First-principles data

| compound | space group | case | method | remark | result |
|---|---|---|---|---|---|
| MgCd6Te7 | No. 8 | Ga atom occupying a Cd lattice site (GaCd) (site 3 of 3), sublattice concentration 1/12 | vdW-DF2 | doubtful: it includes the strain energy of another functional's geometry | substitution energy 0.67 eV |
| ZrSnS4 | No. 4 | - | PET-OMAD-S (machine-learned potential) | without LO-TO splitting | highest zone-center phonon 364 cm-1 |
| Sc4RuZnGa2 | No. 166 | Au atom occupying a Ru lattice site (AuRu), sublattice concentration 1/4 | r2SCAN | - | substitution energy -0.35 eV |
| Sr2MgAg3Bi4 | No. 21 | - | PBEsol | - | lattice constant a 6.760 Å; lattice constant b 6.789 Å; lattice constant c 12.22 Å |